Computed values

r2SCAN meta-GGA run on B2 PdCu in Pm-3m, no. 221 finished: density of states within about 0.2 eV of the Fermi level = 0.850 states/eV per atom, mean Fermi velocity = 3.345 10⁵ m/s
r2SCAN-L run on Si4 Ta1 Zr3 in Pm, no. 6 finished: density of states within about 0.2 eV of the Fermi level = 0.408 states/eV per atom
BLYP run on Ti2VMo2 in R-3m finished: density of states within about 0.2 eV of the Fermi level = 1.378 states/eV per atom
HSE06 hybrid DFT run on Al1 Cu1 Rh2 in Fm-3m, no. 225 finished: density of states within about 0.2 eV of the Fermi level = 0.477 states/eV per atom, mean Fermi velocity = 7.076 10⁵ m/s
DFT-LDA run on Ni3 Pd1 in I4/mmm, no. 139, at the lattice parameters of Pt3Pd finished: density of states within about 0.2 eV of the Fermi level = 2.281 states/eV per atom, mean Fermi velocity = 1.887 10⁵ m/s, spin polarisation near the Fermi level = -83.16 %, largest spin moment on one atom = 0.807 μB
DFT (PBEsol) run on Hf1 Sb2 in P4/nmm, no. 129 finished: density of states within about 0.2 eV of the Fermi level = 0.378 states/eV per atom, Drude plasma energy (mean over directions) = 4.330 eV, Drude plasma energy (in the basal plane) = 5.019 eV, Drude plasma energy (along c) = 2.423 eV, resistivity times mean free path, ρλ (mean over directions) = 17.87 10⁻¹⁶ Ω m², resistivity times mean free path, ρλ (in the basal plane) = 13.71 10⁻¹⁶ Ω m²
HSE06 hybrid DFT run on Mo1 O5 W1 in Amm2, no. 38 finished: density of states within about 0.2 eV of the Fermi level = 0.232 states/eV per atom, shear modulus (Hill average) = 96.42 GPa, Young's modulus (Hill average) = 255.8 GPa, Poisson's ratio (Hill average) = 0.327, longitudinal speed of sound in a polycrystal = 7.538 km/s, transverse speed of sound in a polycrystal = 3.824 km/s
vdW-DF-C09 run on Cu2 Zn3 in R-3m, no. 166, at the lattice parameters of Pd2Zn3 finished: density of states within about 0.2 eV of the Fermi level = 0.229 states/eV per atom
HSE12 run on C5 Si2 Ta1 W2 in P3m1, no. 156 finished: density of states within about 0.2 eV of the Fermi level = 0.197 states/eV per atom
HSE06 hybrid DFT run on A15 V3Pt, (001) in-plane biaxial strain of +1.6% finished: density of states within about 0.2 eV of the Fermi level = 0.928 states/eV per atom, energy relative to the unstrained cell = 10.89 meV/atom, mean in-plane stress, positive in tension = 8.014 GPa
DFT-LDA run on Sc2Te3 in C2/c, at 6 GPa finished: density of states within about 0.2 eV of the Fermi level = 0.125 states/eV per atom
rMS-RPBEl run on Cu1 Mg2 Pt5 in I4/mmm, no. 139 finished: density of states within about 0.2 eV of the Fermi level = 0.587 states/eV per atom
DFT-LDA run on Bi1 S2 Ti1 in P-6m2, no. 187 finished: density of states within about 0.2 eV of the Fermi level = 0.681 states/eV per atom, mean Fermi velocity = 4.029 10⁵ m/s, largest spin moment on one atom = 0.000 μB
MS0 run on Ca3PN3 in P4/mmm, on the lattice of Ca3BN3 finished: density of states within about 0.2 eV of the Fermi level = 0.393 states/eV per atom
BEEF-vdW run on Rh2AgZn3 in Cmmm finished: density of states within about 0.2 eV of the Fermi level = 0.181 states/eV per atom
r2SCAN meta-GGA run on B6 Nb2 Sc1 in P6/mmm, no. 191 finished: density of states within about 0.2 eV of the Fermi level = 0.205 states/eV per atom, shear modulus (Hill average) = 233.3 GPa, Young's modulus (Hill average) = 541.0 GPa, elastic constant C11 = 605.4 GPa, elastic constant C12 = 82.79 GPa, elastic constant C13 = 145.9 GPa
r2SCAN+SOC run on D022 TaNi3, (001) in-plane biaxial strain of -1.2% finished: density of states within about 0.2 eV of the Fermi level = 0.364 states/eV per atom, mean Fermi velocity = 4.490 10⁵ m/s, energy relative to the unstrained cell = 4.174 meV/atom, mean in-plane stress, positive in tension = -4.752 GPa
TM run on Al4 Ge1 Ni1 in P4/mmm, no. 123 finished: density of states within about 0.2 eV of the Fermi level = 0.319 states/eV per atom
AM05 run on Pd2 Pt1 Sc1 in P4/mmm, no. 123, P = 10 GPa finished: density of states within about 0.2 eV of the Fermi level = 0.730 states/eV per atom, mean Fermi velocity = 3.675 10⁵ m/s
DFT (PBEsol) run on L12 TiPt3 in Pm-3m, +2% uniaxial strain along [111], other dimensions held finished: density of states within about 0.2 eV of the Fermi level = 0.434 states/eV per atom, mean Fermi velocity = 2.498 10⁵ m/s, energy relative to the unstrained cell = 8.292 meV/atom, uniaxial stress, positive in tension = 8.688 GPa
r2SCAN meta-GGA run on La2AlSi in Amm2 finished: density of states within about 0.2 eV of the Fermi level = 0.859 states/eV per atom, mean Fermi velocity = 2.653 10⁵ m/s, Drude plasma energy (mean over directions) = 2.842 eV, resistivity times mean free path, ρλ (mean over directions) = 19.82 10⁻¹⁶ Ω m²
vdW-DF3-opt1 run on Mo1 O6 Sr2 W1 in P-1, no. 2 finished: density of states within about 0.2 eV of the Fermi level = 0.385 states/eV per atom
HSE06 hybrid DFT run on N1 Nb1 Ti1 in P31m, no. 157 finished: density of states within about 0.2 eV of the Fermi level = 0.251 states/eV per atom
HSE06 hybrid DFT run on As1 Bi2 P1 Sc4 in P2/m, no. 10 finished: density of states within about 0.2 eV of the Fermi level = 0.150 states/eV per atom, shear modulus (Hill average) = 46.90 GPa, Young's modulus (Hill average) = 117.7 GPa, Poisson's ratio (Hill average) = 0.255, longitudinal speed of sound in a polycrystal = 4.733 km/s, transverse speed of sound in a polycrystal = 2.714 km/s